Computed values

optB88-vdW//r2SCAN+rVV10 gives the reaction Mo(CO)6 → MoC6O6(NH2)* (in which the surface's Si-N bond parts, with what it took from the surface in brackets) at a full inhibitor layer of methanesulfonic acid (bound by MeSO3H + NH2* → CH3SO3* + NH3; 3.4 per nm²), less one molecule per cell, on amorphous Si3N4 surface with 4.3 NH2 nm⁻² and 4.3 NH nm⁻² (1.16 nm² periodic slab model) (remark: not checked against measurements; its edge-sharing tetrahedra may be unusually reactive; one patch of a glass that a learned potential made; the slab has a lower form) an apparent activation energy relative to the separated reactants of 1.32 eV, an energy barrier with respect to the adsorbed state of 2.18 eV, a transition-state destabilization by the inhibitor (positive if raised), inhibited minus uninhibited surface at their respective best sites of 0.41 eV and a reaction energy from the separated reactants to the adsorbed products of 0.26 eV.
r2SCAN-D4/SMD//B3LYP-D4 predicts that water-induced Si–O bond scission in aqueous SiF3-OSi(OH)3 (a molecular model of SiO2) (pure water, 3 explicit water molecules added, via the associative pathway) (remark: this method missed its lab check) has a Gibbs free energy of activation ΔG‡ at 25 °C for the greatest climb from the reactants or any previously reached minimum of 22.9 kJ mol⁻¹ and a log10 of the reaction rate per bond in 1/s from the Eyring equation for pure water at 25 °C of 8.8.
rev-vdW-DF2 gives O3 adsorbed on the Rh(111) surface precovered with 4.0 × 10^14 Cl atoms/cm² (periodic surface cell of 1.01 square nanometres) (remark: this method missed its lab check on clean surfaces; an adsorbed state may be short-lived; it may split as it lands) a ΔE_ads (negative for stable adsorption) of -2.48 eV.
r2SCAN with semicore states predicts that an O atom (bonded to 2 Ga and 1 Zn at 1.86 to 1.92 Å) in amorphous InGaZnO4 (cooled at 270 K/ps) (defect-free, quenched sample 6) (remark: such values missed their lab check; a learned potential made the glass) has a ¹⁷O C_Q of 4.47 MHz.
r2SCAN+rVV10 on rescaled r2SCAN geometries gives H bound to a monovacancy in Zr (P63/mmc) (remark: not checked against measurements) a log10 of the vacancy concentration per host atom required to trap 50% of the H at 100 °C of -4.5, a log10 of the vacancy concentration per host atom required to trap 50% of the H at 400 °C of -2.6 and a log10 of the vacancy concentration per host atom required to trap 50% of the H at 800 °C of -1.8.
scalar-relativistic ωB97M-V gives an isolated Fe⁰–Rh⁰ atom pair (classical trajectories on the repulsive branch of the lowest potential curve found, at the stated c.m. energy) (remark: not checked against measurements) a momentum-transfer cross section at 100 eV of 3.69 Å², a momentum-transfer cross section at 300 eV of 2.39 Å², a momentum-transfer cross section at 1000 eV of 1.37 Å² and a momentum-transfer cross section at 3000 eV of 0.737 Å².
a collision-limit estimate on ωB97M-V//PBE0-D3(BJ) with Lindemann falloff gives the gas-phase reaction cyclo[C(CH2CH3)(SiI3)CHCHCHCH] → cyclo[C(CH2CH3)(SiI2)CHCHCHCH] + I (remark: not checked against measurements) a log10 of the upper limit to the rate constant in s⁻¹ at 300 °C in 100 Pa of N2 of -8.6.
ωB97M-V/SMD//B3LYP-D4 predicts that the aqueous cleavage of the Si-O bond of Si(OH)3-OPO(OH)2 (a cluster model of phosphosilicate glass) by HF with H3O⁺ (3 further explicit waters, etchant at 1 mol/L, its parts already together, associative path) (remark: this method missed its lab check; the change with temperature is unreliable) has a Gibbs free energy of activation ΔG‡ at 80 °C for the greatest climb from the reactants or any previously reached minimum of 43.9 kJ mol⁻¹ and a lg(k/s⁻¹) per bond from Eyring theory at 80 °C and c(preassociated etchant) = 1 mol/L of 6.4.
transition-state theory on r2SCAN+rVV10 gives the reaction MoCl5 → MoCl4* + Cl* at a full inhibitor layer of 1-hexyne (bound by BuCCH → C6H9* + ½ H2; 5.6 per nm²) on bare TiN(100) surface (1.78 nm² surface unit cell, gas-phase pressure of 10 Pa) (remark: not checked against measurements; from a constrained structure, not a true saddle; the adsorbed precursor is ionized, so this holds only at about one per cell; the inhibitors move aside, over an unknown barrier; the rate leaves out the wait in a deeper state, so may be far too fast; the top may be a constrained point on the way into the layer; with estimated vibrations) a lg(r_net / s⁻¹) per site, competing pathways excluded, T = 250 °C of 1.7, a lg(r_net / s⁻¹) per site, competing pathways excluded, T = 400 °C of 1.1 and a lg(r_net / s⁻¹) per site, competing pathways excluded, T = 550 °C of 0.8.
r2SCAN+rVV10 predicts that Mg at the coincidence interface of Cu(111) with two sheets of graphene (substituting on the most open Cu site, one solute atom per 0.66 nm², matched at 12:13 surface cells, rotated by 16.1°, graphene strained by -1.5% and -1.5%) (remark: not checked against measurements; an idealized interface, with no sites tried inside the graphene) has a segregation energy from substitutional solution in bulk copper (negative when the solute is bound) of -0.54 eV.
ωB97X-D3(BJ) gives gaseous Sb(NH2)⁻ (doublet, anion of: amidoantimony) a q_Hirshfeld(Sb) of -0.71 e, an amido ligand charge (Hirshfeld) of -0.29 e, a Hirshfeld ρ_s(Sb) of 0.90 and an amido ligand spin population (Hirshfeld) of 0.10.
PBEsol gives Ta(110) with 25% of its top-layer atoms replaced by Co (remark: the added element's arrangement is assumed) an E_vac − E_F of 4.50 eV.
r2SCAN ΔSCF on r2SCAN+rVV10 geometries gives a surface Al atom (bonded to 3 N, and to F of the adsorbate; 0.1 Å above the adsorbate-free surface's top heavy atom; Al-N 1.84 to 1.92 Å, Al-adsorbate F 1.68 Å) beside reacted SF6 (split into F3S (on N) and 3 × F (on Al)) on bare AlN(10-10) surface (adsorbate coverage of 1.08 per nm²) (remark: its lab check passed, but had no case like this; other products may be lower) an Al 2p3/2 relative binding energy (substrate line set to zero) of -0.02 eV, a ΔBE_initial(Al 2p3/2) vs. substrate peak of -0.45 eV and a final-state (screening) contribution to the Al 2p3/2 binding energy shift from the substrate line of 0.43 eV.
CCSD(T)//ωB97X-D3(BJ) gives the reaction GeCl2Br2(g) + e⁻ → GeCl2Br⁺(g) + Br(g) + 2e⁻ (remark: not checked against measurements) a minimum energy thermochemically required for the reaction at 0 K of 11.47 eV.
B3LYP-D4/C-PCM gives the third transition state in the aqueous cleavage of the Si-O bond of Si(OH)3-OH by two HF (3 further explicit waters, etchant at 1 mol/L, its parts already together, associative path; at this point: Si-O breaks) a Si-O bond distance (bond to the leaving group) of 2.222 Å and an imaginary frequency magnitude of 138 cm^-1.
HSE06 predicts that a substitutional Rh impurity at the Ga site in CuAu-I GaAlAs2 (ordered alloy) (remark: less sure for a partly filled d or f shell) has a trap level E_t − E_v (+/0) of 0.45 eV, a trap depth E_c − E_t (+/0) of 1.40 eV, a trap level E_t − E_v (0/-) of 0.81 eV and a trap depth E_c − E_t (0/-) of 1.04 eV.
HSE06+rVV10 on r2SCAN+rVV10 geometries gives one Ni adatom on unsupported graphene with one missing C atom, under 6% biaxial tension (remark: not checked against measurements; the saddle is unconfirmed; assumes that the spin changes freely; leaving the opening costs more) a permeation barrier across the sheet, referenced to the landing site of 0.37 eV.
RPBE//rev-vdW-DF2 predicts that WOI2 adsorbed on the W(110) surface (remark: the same calculation in rev-vdW-DF2 missed its lab check on binding energies; some starts fell apart, so it may be short-lived) has a ΔG of adsorption at 200 °C and a pressure of 10 Pa, harmonic adsorbate model of -2.81 eV, a ΔG of adsorption at 300 °C and a pressure of 10 Pa, harmonic adsorbate model of -2.51 eV and a ΔG of adsorption at 400 °C and a pressure of 10 Pa, harmonic adsorbate model of -2.20 eV.
r2SCAN+rVV10 predicts that HfCl4 adsorbed on a full inhibitor layer of (dimethylamino)trimethylsilane (bound by SiMe3(NMe2) + H* → SiC3H9* + C2H7N; 2.7 per nm²), less one molecule per cell, on a-MoO3 with 4.1 OH/nm² (Mo native oxide model) (1.46 nm² periodic slab model) (remark: not checked against measurements; one patch of a glass that a learned potential made) has a molecular adsorption energy (negative if bound) of -1.18 eV.
B2GP-PLYP-D3(BJ)//ωB97X-D3(BJ) gives I atom loss from gaseous WI5 to form WI4 (remark: not checked against measurements) a dissociation energy at 0 K of 1.61 eV.
HISS predicts that a Ga dangling bond (backed by three N) with Si in place of the Ga near the interface of SiO2 on the polar faces of GaN (0.7 Å deep in GaN, interface 1, Ga-face (0001) GaN/SiO2) (remark: one site in one model; shallow levels aren't counted) has an equilibrium charge state with E_F = E_VBM of GaN of 2 e and a charge state with the lowest formation energy for E_F at the CBM of GaN of 0.00 e.
PBE0-D3(BJ)//ωB97X-D3(BJ) predicts that the gas-phase dissociative ionization e⁻ + GaMe2(SiH3) → GaMe2 + SiH3⁺ + 2 e⁻ (remark: not checked against measurements) has a minimum energy thermochemically required for the reaction at 0 K of 11.10 eV.
r2SCAN+rVV10 gives benzenethiol adsorbed on bare Ru(0001) (1.01 nm² cell) a change in surface dipole moment per simulation cell upon adsorption (positive when its positive end faces outward) of 0.72 e Å, an adsorption-induced work function change of -1.33 eV, a shift in the adsorption energy due to zero-point vibrations of -0.08 eV and a harmonic adsorption entropy at 250 °C and 1 bar of -218 J/(mol K).
PBE0-D3(BJ)/SMD//B3LYP-D4 with 12 explicit outer waters gives the aqueous half-reaction [Ce(C4H4O6)(H2O)6]²⁺ + e⁻ ⇌ [Ce(C4H4O6)(H2O)6]⁺ (ligand, in any protonation state: L-tartrate) (remark: the method's mean absolute error on like measurements is 0.19 V) a standard potential E° vs. SHE of 1.63 V.
r2SCAN-D4/SMD//B3LYP-D4 predicts that the aqueous oxidation of the Si-C bond of SiF3-CH3 (a cluster model of a low-k organosilicate) by peracetic acid (explicit solvation by 3 extra H2O, etchant conc. 1 M, nonconcerted oxidation, alternate mechanism to the lowest found) (remark: this method missed its lab check) has a Gibbs free energy of activation ΔG‡ at 25 °C for the greatest climb from the reactants or any previously reached minimum of 67.1 kJ mol⁻¹.
PBEsol + Landauer transport gives Mn substituting for Al at the Σ3 (111)[1-10] symmetric tilt grain boundary in CsCl-type NiAl (7.04 solute atoms per nm²) (remark: the same calculation in r2SCAN missed its lab check on pure metals' clean boundaries; what a magnetic solute adds depends strongly on the functional; may not be converged) a Δγ_GB (specific resistance change from the clean GB) of 0.705 fΩ m², a specific resistance of 1.38 fΩ m², a mean electron reflection probability of 60.0 % and a specific Landauer conductance (per unit area) of 0.4337 ×10¹⁵ S/m².
ωB97M-V//ωB97X-D3(BJ) predicts that the gas-phase dissociation MoCp2Br2⁻ (in loosely held pieces) → MoCp2Br⁻ + Br (remark: not checked against measurements) has a ΔE of dissociation at 0 K of 3.03 eV.
r2SCAN+rVV10//rev-vdW-DF2 gives SiCHCH2 adsorbed on the Cu(111) surface (remark: the same calculation in rev-vdW-DF2 missed its lab check) a ΔE_form with CH4, SiH4 and H2 gases as the energy reference of 2.38 eV.
r2SCAN+rVV10 predicts that polar orthorhombic HfO2 (space group 29) with cation-site Ba at 9.38% and compensating O vacancies on 4.69% of the O sublattice (fully relaxed at zero stress, one Hf29Ba3O61 special quasirandom structure, uniform switching path that exchanges the polar and spacer layers) (remark: a more distorted form of the stress-free polar phase is lower; includes an atom's hop to another site; another path to the same state is lower) has a V‡ per cation site of 35.82 Å^3 and a calculated band gap (at the transition state) of 4.35 eV.
r2SCAN + transition-state theory predicts that H at an interstitial site in a-In2O3 (180-atom supercell, sample 2) (remark: a learned potential made the glass; not checked against measurements) has a hydrogen/deuterium diffusion coefficient ratio, D_H/D_D, at 100 °C of 1.3, a hydrogen/deuterium diffusion coefficient ratio, D_H/D_D, at 200 °C of 1.4, a hydrogen/deuterium diffusion coefficient ratio, D_H/D_D, at 300 °C of 1.5 and a hydrogen/deuterium diffusion coefficient ratio, D_H/D_D, at 400 °C of 1.5.
HISS gives amorphous In-Zn-O (In:Zn = 1:1) (remark: a learned potential made the glass; larger cells give narrower gaps) a calculated gap with band-tail states included of 2.86 eV.
ωB97M-V//ωB97X-D3(BJ) gives gaseous PH2Br (name: bromophosphine) an IP_vert of 9.95 eV.